Q: What does HSE06 on r²SCAN geometries give for a Zn atom (bonded to 4 O; to 5 O without the defect; 2.44 Å from the defect) at an O vacancy (charge 0; the missing O was bonded to 1 In and 2 Zn; nearest metals Zn at 1.7 Å, In at 1.8 Å, Zn at 2.4 Å, In at 3.5 Å and In at 3.5 Å) in amorphous oxide of In and Zn in the atomic ratio 2:1 (remark: such values missed their lab check; a learned potential made the glass; includes a lasting rearrangement of the glass; the sign means little, as η is near 1)?
A: The quadrupole coupling C_Q of ⁶⁷Zn is -24.7 MHz.

Task: estimate the PBEsol result for the band of the antisymmetric C-H stretch of CH3 bonded to N (the highest in wavenumber of 3 such; one mode per cell) at the reacting site before the step O-H* + (O)2Hf(NEtMe)2* → (O)3Hf(NEtMe)* + HNEtMe (earlier: Hf(NEtMe)4 binds at O-H and loses NEtMe as HNEtMe, then the grafted group loses NEtMe as HNEtMe to another O-H) on OH-terminated amorphous SiO2 (4.1 OH nm⁻²) (supercell cross-section 1.5 nm²) (remark: not checked against measurements; one small patch, and a learned potential made the glass; rough, from few k-points).
Answer: infrared intensity (per cell, summed over both in-plane directions) 25 km/mol

Q: What does PBEsol on rescaled r²SCAN geometries give for a freestanding 0.7-nm-thick (110)-oriented thin film of columbium (No. 229) (3 atomic planes, ordered array of 6.4 N adatoms per nm² on the upper surface, at 300 K, current flow in the [1-1-1] direction) (remark: not checked against measurements)?
A: The ballistic conductance per width (Fermi level shifted by -0.2 eV) is 8.79 G₀/nm, the ballistic conductance per width (Fermi level shifted by -0.1 eV) is 9.14 G₀/nm, the ballistic conductance per width (Fermi level shifted by +0.1 eV) is 9.19 G₀/nm and the ballistic conductance per width (Fermi level shifted by +0.2 eV) is 9.85 G₀/nm.

Q: What does HISS give for a vacancy of Hf in HfZrO4 (Pc) (net spin 1 μB at charge -3 and 0 μB at charge -4) (remark: one charge is never the lowest (negative U); the host also self-traps holes; from an extrapolated curve; such barriers missed their lab check, and real ones can be far lower)?
A: The classical capture barrier from the configuration-coordinate curves (hole capture at charge -4) is 0.06 eV.

Task: estimate the r2SCAN result for a Zn atom (bonded to 4 O; 3.86 Å from the defect) at interstitial H (charge -1; as H on metal; nearest metals Ga at 1.5 Å, Ga at 3.3 Å, Zn at 3.3 Å, Ga at 3.3 Å and Ga at 3.4 Å) in amorphous oxide of Ga and Zn in the atomic ratio 2:1 (remark: such values missed their lab check; a learned potential made the glass; usually not the lowest form at this charge; includes a lasting rearrangement of the glass).
Answer: quadrupole coupling C_Q of ⁶⁷Zn -9.0 MHz and field-gradient asymmetry η 0.85

Task: estimate the ωB97M-V/SMD//B3LYP-D4 result for the aqueous cleavage of the Si-N bond of SiF3-N(SiH3)2 (a cluster model of silicon nitride) by HF2⁻ (no further explicit waters, etchant at 1 mol/L, associative path) (remark: this method missed its lab check; with so few waters the barrier may be far off; ωB97M-V's Si-N barriers are far below those from measured etch rates).
Answer: Gibbs energy barrier at 25 °C (largest rise from the reactants or any minimum reached first) 52.3 kJ/mol and log10 of the Eyring rate per bond in s⁻¹ (25 °C, 1 mol/L of etchant) 3.6

Q: What does optB86b-vdW give for a bilayer of α-In2Se3-type Al2Se3 (fourfold side up) on α-In2Se3-type Al2Se3 (fourfold side down) midway between AbBcA BaCcB and AbBcA CbAaC stacking (atomic planes listed from the bottom, A/B/C for anions and a/b/c for cations) (remark: not checked against measurements; sensitive to the choice of valence shells)?
A: The energy relative to AbBcA BaCcB stacking is 15.29 meV per unit cell and the interlayer spacing between the facing atomic planes is 3.345 Å.

Task: estimate the ωB97M-V/SMD//B3LYP-D4 result for NH3-assisted hydrolysis of the Si–O bond in Si(OSiH3)(CH3)2-OSiH3 (a low-k organosilicate cluster model) in aqueous solution (associative pathway, 3 additional explicit waters, etchant concentration 1 mol/L) (remark: this method missed its lab check).
Answer: Gibbs energy barrier at 25 °C (largest rise from the reactants or any minimum reached first) 87.5 kJ/mol, log10 of the Eyring rate per bond in s⁻¹ (25 °C, 1 mol/L of etchant) -2.5 and log10 of the second-order Eyring rate constant per bond in L mol⁻¹ s⁻¹ (25 °C, dilute limit) -2.5

Q: What does RPBE give for P in place of Si at the coincidence heterointerface of tetragonal MoSi2(110) and pure Ti(0001) (solute coverage 1 atom per 0.71 nm², 4:9 coincidence cell, 0.1° rotation, Ti strained 2.8% and 2.5%) (remark: the same calculation in r2SCAN missed its lab check; an idealized interface, with no sites tried inside the Ti; a lower structure may exist; a lower, rearranged form isn't counted; the conductor would break within itself first)?
A: The Rice-Wang change in the work of separation per solute atom (negative if embrittling) (solute on the Ti fracture surface) is -0.52 eV.

Task: estimate the r²SCAN+rVV10 result for rock salt AlN with Sr on 8.33% of the cation sites and Ge on 8.33% of the cation sites (stress-free, one quasi-random Al40Sr4Ge4N48 cell) (remark: this method missed its lab check).
Answer: energy relative to the wurtzite phase 461.5 meV per formula unit

Q: What does r²SCAN+rVV10 give for the etch step *Al + *NH + HF(g) + HF(g) → *Al-F + *NH-H + HF(g) (HF splitting its H-F bond over Al and NH, with a second HF as the proton's relay) on AlN(10-10) surface passivated with one fluorine atom on every top-layer aluminum and one hydrogen atom on every top-layer nitrogen (supercell cross-section 0.93 nm²) (remark: the saddle covers only a later part of the step)?
A: The change in the cell's outward dipole (at the transition state, from the surface before the step) is 0.11 e Å.

Q: What does r²SCAN+rVV10 give for the band of the twist of NH2 bonded to Hf and Si (one mode per cell) at the reacting site after the step N-H* + Hf(NEtMe)4 → N-Hf(NEtMe)3* + HNEtMe on (0001) surface of β-Si3N4 bearing 6.0 NH2 and 6.0 NH per square nanometer (supercell cross-section 1.5 nm²) (remark: not checked against measurements; the product may have lower forms)?
A: The infrared intensity (per cell, field normal to the surface) is 4.1 km/mol.

Task: estimate the HSE06 result for substitutional beryllium on the silicon site in zircon-type ZrSiO4.
Answer: emission width at 300 K (electron capture at charge -1) 0.80 eV

Task: estimate the LAK + Landauer transport result for the (31-43) twin–matrix interface in MoP (structure type WC) (remark: the same calculation in r2SCAN missed its lab check on pure metals' clean boundaries).
Answer: specific resistance 2.02 fΩ m², mean electron reflection probability 57.0 % and Landauer conductance per area 0.2819 ×10¹⁵ S/m²

Q: What does HSE06 on r²SCAN geometries give for an O atom (bonded to 2 In and 2 Zn at 1.92 to 2.26 Å) in amorphous oxide of In and Zn in the atomic ratio 1:2 (no defects, quench #6) (remark: such values missed their lab check; a learned potential made the glass)?
A: The quadrupole coupling C_Q of ¹⁷O is 2.43 MHz.

Task: estimate the r2SCAN result for substitutional tin on the niobium site in ferroelectric lithium metaniobate (No. 161).
Answer: Bader charge of the Sn atom (defect charge +2) 2.60 e and Bader charge of the Sn atom (defect charge +1) 2.60 e